Simulation summary

rev-vdW-DF2//r2SCAN+rVV10 gives the etch step (*O)3SiBr + HF(g) → (*O)3SiF + HBr(g) (HF replacing Br) on SiO2(101) surface in the α-cristobalite phase with a silanol number of 4.9 OH/nm² (single silanols) (supercell cross-section 1.63 nm²) (remark: not checked against measurements) a pre-reaction adsorption energy (negative = favorable) of -0.57 eV. rev-vdW-DF2//r2SCAN+rVV10 predicts that the etch step (*N)2SiF2 + H2O(g) → (*N)SiF2(OH) + *NH (H2O breaking the Si-N back bond; once the site has reacted with 1 HF) on β-Si3N4(10-10) with 4.5 × 10¹⁴ NH2/cm² and 4.5 × 10¹⁴ NH/cm² (supercell cross-section 1.32 nm²) (remark: not checked against measurements) has a pre-reaction adsorption energy (negative = favorable) of -0.67 eV and a relative energy of the product (separated reactants = 0) of -0.29 eV.